DFT results

tetragonal TaNbRh6 (P4/mmm); vdW-DF-cx (remark: doubtful: it includes the strain energy of another functional's geometry); ΔH_mix relative to TaRh3 (Pm-3m) and NbRh3 (Pm-3m): 0.665 meV atom⁻¹